Calculations on the (11-20) surface of Mg4SeTe3 (R3m) (4.5 Å film) with HSE06 yield an ionization potential of 6.61 eV. Calculations on HgGeSe (P3m1) with PBEsol yield a density of states within about 0.4 eV of the Fermi level of 0.220 states/eV per atom. Calculations on a S-for-O substitution (next to 1 Ir) in Ba2IrO4 (I4/mmm) (1 in 20) with TM (remark: doubtful: it includes the strain energy of another functional's geometry) yield a substitution energy of 2.01 eV. With WC, we obtain for V substituting for Zn in spinel ZnGa2O4 (Fd-3m) (1 in 4) (remark: doubtful: the moment doesn't fit the electron count, so bands are partly filled on this k-mesh) a computed widest gap near the Fermi level of 2.599 eV and a computed gap between filled and empty levels of 0.000 eV. Calculations on the (100) surface of PdZrAs2 (P4/nmm) (13.5 Å film) with PBEsol yield a surface energy of 1.43 J/m². With sX-LDA, we obtain for ordered Hf0.75Ti0.25Se2 (R-3m) a computed widest gap near the Fermi level of 0.396 eV and a computed gap between filled and empty levels of 0.396 eV. With PBEsol, we obtain for TmMnO3 (Pnma) a formation energy of -2.56 eV per atom. With PBEsol, we obtain for a neutral Al antisite on the Zr site (site 1 of 3) in Zr3CrAl2C2 (P3m1) (32-atom cell) a density of states within about 0.4 eV of the Fermi level of 0.521 states/eV per atom, a spin polarisation near the Fermi level of 4.64 %, a net spin moment of the cell of 4.421 μB and a largest spin moment on one atom of 1.205 μB. Calculations on YInV2O8 (I-4m2) with PET-MAD-S 1.6 (machine-learned potential) (remark: doubtful: the cell is unstable against strain in DFT) yield an elastic constant C44 of 13.56 GPa, a Poisson's ratio (Hill average) of 0.392, a longitudinal speed of sound in a polycrystal of 6.394 km/s, a transverse speed of sound in a polycrystal of 2.694 km/s and an elastic Debye temperature of 388.2 K. With r2SCAN+rVV10, we obtain for Cl substituting for S (site 6 of 7) in GeSb4S7 (P21/m) (1 in 28) a lattice constant a of 11.30 Å, a lattice constant b of 3.874 Å, a lattice constant c of 13.94 Å, a mean distance from the doped site to its 3 nearest neighbours of 2.864 Å and a change in volume per atom of 0.569 %. With LDA, we obtain for Ti2ZnAl (P4/mmm) (remark: doubtful: it includes the strain energy of another functional's geometry) a formation energy of -0.32 eV per atom. With r2SCAN+SOC, we obtain for La8Bi2As3PTe2 (C2/m) (remark: doubtful: it includes the strain energy of another functional's geometry) an energy of mixing from La4BiAs2Te and La4BiP2Te in the P2/m structure of 0.452 meV/atom. Calculations on the (110) surface of Ag2MnCr2S6 (C2/m) (10.1 Å film) with LDA+U yield an electron affinity of 5.40 eV. With evGW@r2SCAN, we obtain for mullite-type Bi2Al4O9 a computed widest gap near the Fermi level of 5.001 eV and a computed gap between filled and empty levels of 5.001 eV. With HSE12s, we obtain for a (010)-oriented surface of PtPd5GeSi2 (Amm2) (22.3 Å film) a computed band gap of 0.00 eV. With r²SCAN, we obtain for a Sb-for-vanadium substitution (next to 3 S and 3 Se) in ordered VPtS1.5Se2.5 (P1) (1 in 4) (remark: doubtful: it includes the strain energy of another functional's geometry) a substitution energy of 2.16 eV.